{"formula": "Sc2IrAl3", "sg": "R-3m", "xc": "r²SCAN", "first-neighbor distance r(Ir–Al) [Å]": 2.61, "first-neighbor distance r(Sc–Al) [Å]": 3.04}
{"formula": "monoclinic Y6Sb2TeSe3", "sg": "#12", "xc": "r2SCAN+rVV10", "average Bader volume of Y [Å^3]": 16.6, "average Bader volume of Sb [Å^3]": 40.2, "average Bader volume of Te [Å^3]": 39.5, "average Bader volume of Se [Å^3]": 32.6}
{"formula": "monoclinic AsTe2", "sg": "#4", "xc": "r2SCAN+rVV10", "electron effective mass for density of states calculations [mₑ]": 0.85, "effective density of states for electrons at T = 300 K [cm^-3]": 2e+19, "energy offset of the second conduction band from the first [eV]": 0.59, "hole effective mass [mₑ]": 0.83, "hole DOS mass mdh [mₑ]": 2.3, "effective density of states at the valence band edge at 300 K [cm^-3]": 8.5e+19}
{"formula": "triclinic CdV2(P2O7)2", "sg": "#2", "xc": "r2SCAN+U", "magnetic ordering (Curie) temperature [K]": 3.1, "molecular-field ordering temperature [K]": 5.6, "θCW [K]": 5.6, "energy span of the magnon dispersion [meV]": 3.0, "spin-wave stiffness [meV Å²]": 3.7, "exchange stiffness constant [pJ/m]": 0.02}
{"formula": "orthorhombic Nb2W3Mo", "sg": "#65", "xc": "r²SCAN", "real part ε1 of the complex permittivity for 633 nm light": -4.3, "absorptive part ε2 of the complex permittivity for 633 nm light": 24}
{"formula": "monoclinic C8H20Br4N2Pb", "sg": "#14", "xc": "r2SCAN+rVV10", "hole DOS mass mdh [mₑ]": 1.1, "effective density of states at the valence band edge at 300 K [cm^-3]": 2.9e+19, "splitting of the top two valence bands [eV]": 0.66}
{"formula": "Ca2YMg2", "sg": "Cmmm", "xc": "r²SCAN", "free-carrier plasma energy without interband screening [eV]": 3.59, "smallest principal value of unscreened ħω_p [eV]": 3.48, "lowest plasmon excitation energy [eV]": 9.91, "plasmonic quality factor −ε1/ε2 at 633 nm": 0.82, "solar-weighted absorptance of an optically thick sample [%]": 37, "visible light transmittance of a 10 nm film [%]": 45}
{"formula": "monoclinic MnV3O8", "sg": "#5", "xc": "r2SCAN+U shifted to the HSE06 gap", "n(0)": 1.84, "high-frequency dielectric constant": 3.39, "refractive index at 589 nm": 2.02, "optical birefringence (λ → ∞)": 0.025, "refractive-index anisotropy at 589 nm": 0.039, "direct-transition absorption onset at α = 1 × 10⁴ cm⁻¹ [eV]": 2.32}
{"formula": "orthorhombic Ca3MnO4", "sg": "#65", "xc": "r2SCAN+U shifted to the HSE06 gap", "n(0)": 1.88, "high-frequency dielectric constant": 3.53, "refractive index at 589 nm": 1.91, "optical birefringence (λ → ∞)": 0.004, "refractive-index anisotropy at 589 nm": 0.005, "constringence": 39}
{"formula": "NdGa", "sg": "Cmcm", "xc": "r²SCAN", "closest Ga–Ga contact distance [Å]": 2.62, "first-neighbor distance r(Nd–Ga) [Å]": 3.16}
{"formula": "La2AgAl", "sg": "P4/mmm", "xc": "r²SCAN", "worst-axis ρ0λ [×10⁻¹⁶ Ω m²]": 26.4}
{"formula": "hexagonal DyNiP", "sg": "#194", "xc": "r²SCAN", "volume [Å3/atom]": 16.7}
{"formula": "monoclinic K2CaCu6O2(AsO4)4", "sg": "#5", "xc": "r²SCAN", "hole effective mass along c [mₑ]": 12, "hole effective mass perpendicular to the bc plane [mₑ]": 24}
{"formula": "orthorhombic Cu10Mn2Fe3Sn5S20", "sg": "#23", "xc": "r²SCAN", "magnitude of the spin contribution to the manganese magnetic moment in the presence of SOC [μB]": 4.14, "magnitude of the spin contribution to the iron magnetic moment in the presence of SOC [μB]": 3.23}
{"formula": "orthorhombic Cr2TiO5", "sg": "#63", "xc": "r2SCAN+U", "Ti quadrupolar coupling constant CQ (absolute value) [MHz]": 18.8, "highest NQR transition frequency for Ti [MHz]": 3.89}
{"formula": "monoclinic CsTlNbCl6", "sg": "#15", "xc": "r2SCAN+rVV10", "calculated bandgap [eV]": 0.44}
{"formula": "Mg2Ag5Al3", "sg": "C2/m", "xc": "r²SCAN", "elastic tensor component C44 [GPa]": 49.8, "elastic tensor component C55 [GPa]": 35.5, "elastic tensor component C66 [GPa]": 25.9, "elastic tensor component C15 [GPa]": 5.8, "elastic tensor component C25 [GPa]": 7.4, "elastic tensor component C35 [GPa]": -7.3}
{"formula": "Rb3Hg2Br5Cl2", "sg": "I4/mmm", "xc": "r2SCAN with spin–orbit coupling", "spin-orbit-induced spin splitting in the valence band [meV]": 0.00, "linear-in-k valence-band spin-splitting parameter [eV Å]": 0.00, "conduction-band spin splitting [meV]": 0.00, "spin-splitting coefficient αCB [eV Å]": 0.00}
{"formula": "Sr2MnNbO6", "sg": "I4/m", "xc": "r2SCAN+U", "formation energy relative to the convex hull [meV/atom]": 9, "crystallographic density Dx [g/cm3]": 5.56}
{"formula": "tetragonal Ag3GeTe4", "sg": "#121", "xc": "r2SCAN+rVV10", "first-neighbor distance r(Ge–Te) [Å]": 2.61, "first-neighbor distance r(Ag–Te) [Å]": 2.73}
{"formula": "Sr2Pt4SnSi3", "sg": "P-4m2", "xc": "r²SCAN", "real part ε1 of the complex permittivity for 633 nm light": -9.6, "absorptive part ε2 of the complex permittivity for 633 nm light": 15}
{"formula": "perovskite calcium ferrate(IV)", "sg": "#62", "xc": "r2SCAN+U", "crystallographic density Dx [g/cm3]": 4.46}
{"formula": "rhombohedral Sb2Te3", "sg": "R-3m", "xc": "HSE06", "calculated bandgap [eV]": 0.43, "measured": "band gap 0.3 eV (300 K)"}
{"formula": "orthorhombic CaNiC2", "sg": "#38", "xc": "r²SCAN", "ratio of bulk modulus to shear modulus": 1.51, "longitudinal sound velocity vL [km s⁻¹]": 7.44, "transverse acoustic velocity [km s⁻¹]": 4.42, "Debye-averaged speed of sound [km s⁻¹]": 4.89, "Debye characteristic temperature [K]": 628, "minimum lattice thermal conductivity [W/mK]": 1.7}